Calculated properties

formula, method, remark, Cl_Cu–V_Cu pair migration barrier [eV]
Cl diffusion in bulk fcc Cu, RPBE, the same calculation in r2SCAN missed its lab check, 1.01